Within GGA-PBEsol, the band of the O-H stretch of hydrogen-bonded OH bonded to Si (the lower in wavenumber of 2 such; one mode per cell) at the reacting site before the step O-H* + SiMe3(NC4H8) → O-SiMe2(NC4H8)* + CH4 on amorphous SiO2 with 4.1 OH/nm² (supercell cross-section 1.5 nm²) (remark: not checked against measurements; one small patch, and a learned potential made the glass; rough, from few k-points) is found to have an infrared intensity (per cell, summed over both in-plane directions) of 2600 km/mol.